[RPBE on rescaled r2SCAN geometries] aluminium in Fm-3m, complex of substitutional Ru_Al with off-centre F_Al, 108-site supercell, 3.42 Å apart, on lattice sites 2.82 Å apart, sharing 1 host neighbour, F beside 3 Al (remark: the same calculation in r2SCAN missed its lab check on indium's pairs in Cu and Ag; may include binding to the vacancy beside F; may not be converged with the k-mesh): binding energy (positive if they attract) = -0.030 eV
[DD-PBE0 + transition-state theory with r2SCAN prefactors] H interstitial in amorphous In-Ga-Zn-O (In:Ga:Zn = 2:1:1), 171-atom sample no. 8 (remark: a learned potential made the glass; the activation energy is too high, to judge by measurements): log10 of the defect's diffusivity in cm²/s (charge +1, at 100 °C) = -22.2, log10 of the defect's diffusivity in cm²/s (charge +1, at 200 °C) = -18.0, log10 of the defect's diffusivity in cm²/s (charge +1, at 300 °C) = -15.2
[r2SCAN meta-GGA] amorphous oxide of Ga and Zn in the atomic ratio 2:1, Ga atom (bonded to 4 O; 3.41 Å from the defect) at an O vacancy holding one H (charge +1; as H on metal; the missing O was bonded to 2 Ga and 1 Zn; nearest metals Ga at 1.8 Å, Zn at 2.1 Å, Ga at 2.7 Å, Ga at 3.6 Å and Ga at 3.6 Å) (remark: such values missed their lab check; a learned potential made the glass): quadrupole coupling C_Q of ⁷¹Ga = -11.4 MHz, field-gradient asymmetry η = 0.56
[rev-vdW-DF2] clean Ta(110), ordered monolayer of the alcohol C18H38O (R-OH → RO* + ½ H2, R = octadecyl) (remark: this kind of calculation missed its lab check): packing density with the lowest energy per molecule (out of 3.72, 4.35 and 5.21) = 3.72 molecules/nm²
[RPBE//rev-vdW-DF2] the reaction MoO2Br2* → MoOBr2* + O* on Mo/Si-terminated tetragonal MoSi2(110) (remark: it probably has a faster way to split; no saddle, as the path falls straight to the products): energy of the proposed path's top above the adsorbed reactant = 0.24 eV, energy of the proposed path's top relative to the gas-phase reactant = -1.91 eV
[HSE06 on r2SCAN+rVV10 geometries] polar orthorhombic (Pca21) Hf0.5Zr0.5O2 with La on 6.25% of the cation sites and Ta on 6.25% of the cation sites, clamped to the polar phase's (001) plane at 0% biaxial strain, in its own lowest orientation, one quasi-random Hf14Zr14La2Ta2O64 cell (remark: not checked against measurements): energy relative to the polar Pca21 film = 0.0 meV per formula unit
[r2SCAN+rVV10] wurtzite Al0.67Sc0.33N with As on 8.33% of the anion sites, stress-free, one quasi-random Al32Sc16N44As4 cell, lowest unconstrained path found for polarization reversal in 48 formula units (remark: not checked against measurements): switching barrier = 55.8 meV per formula unit
[PW6B95-D3(BJ)//ωB97X-D3(BJ)] gas-phase protolysis NbH3Cp2 + N2H4 → NbH3(NH2NH)Cp + CpH (remark: the same calculation in ωB97M-V missed its lab check on activation energies): activation enthalpy at 298 K (from separated reactants, singlet path) = 132.3 kJ/mol